Calculated properties

We ran r2SCAN+rVV10 on a neutral Ni vacancy (Vac_Ni) (site 5 of 5) in VNi14Ga (space group P4/mmm, no. 123) (supercell of 32 atoms) (remark: doubtful) and found that its density of states within about 0.4 eV of the Fermi level is 0.997 states/eV per atom, its spin polarisation near the Fermi level is -62.34 %, its net spin moment of the cell is 12.52 μB and its largest spin moment on one atom is 0.957 μB.

When a (10-10)-oriented surface of Sc2C (discandium carbide) (space group P-3m1, no. 164) (11.4 Å thick film) is calculated with HSE (remark: doubtful: it includes the strain energy of another functional's geometry), the surface energy is 1.63 J/m2.

We ran HSE on Ni substituting for As (NiAs) (8-fold site) in NbAs2 (niobium diarsenide) (space group C2/m, no. 12) (site fraction 1/24) and found that its calculated gap between filled and empty levels is 0.000 eV.

We ran r²SCAN on delafossite ScAgO2 (11-20) (9.6 Å thick film) and found that its electron affinity is 2.44 eV.

When Zr4AgZn (space group P4/mmm, no. 123) is calculated with MACE-MPA-0 (machine-learned potential), the elastic constant C44 is 65.13 GPa, the Poisson's ratio (Hill average) is 0.350, the longitudinal speed of sound in a polycrystal is 4.516 km/s, the transverse speed of sound in a polycrystal is 2.169 km/s and the elastic Debye temperature is 263.5 K.

When Co2NiCu (11-20) (space group P3m1, no. 156) (4.9 Å thick film) is calculated with HSE, the net moment is 1.14 μB/atom.

When ordered Sc0.25In0.25Al0.5N (space group C2/m, no. 12) is calculated with HSE, the calculated smallest direct gap is 3.289 eV.

When the neutral H interstitial (H_i) in HfPdSn (space group P63mc, no. 186) (36-atom cell, chemical potentials of the pure elements) is calculated with PET-OMat-S (machine-learned potential), the defect formation energy is 0.70 eV.

When a neutral As vacancy (VAs) in Cs2AgAs (space group Cmcm, no. 63) (32-atom cell, chemical potentials of the pure elements) is calculated with SevenNet-0 (machine-learned potential), the defect formation energy is 1.95 eV.

We ran r²SCAN on TiCoP (001) (space group Pnma, no. 62) (6.8 Å thick film) and found that its work function is 3.82 eV.

We ran GGA-PBEsol on neutral Sc on the Al site (ScAl) in ordered Sc0.4Ga0.2Al0.4N (space group R-3m, no. 166) (40-atom cell, chemical potentials of the pure elements) and found that its defect formation energy is -1.23 eV.

When a neutral Se vacancy (VSe) (site 2 of 3) in Y6AsSe5 (space group C2/m, no. 12) (36-atom cell, chemical potentials of the pure elements) is calculated with GGA-PBEsol, the defect formation energy is 4.00 eV.

When ordered In0.5Al0.5P0.5Sb0.5 (space group P21/m, no. 11) is calculated with HSE, the density of states within about 0.4 eV of the Fermi level is 0.236 states/eV per atom.

We ran GGA-PBEsol on a neutral Li interstitial in K3ZnF6 (space group I4/m) (30-atom cell, from the pure elements) and found that its defect formation energy is -4.78 eV.

When CoAgAl2 (space group I-4m2, no. 119) is calculated with GGA-PBEsol, the lowest optical phonon at the zone centre (negative if imaginary) is 149.8 cm⁻¹.

When Ti4N (space group Cmmm, no. 65) is calculated with GGA-PBEsol, the energy of formation is -0.84 eV/atom.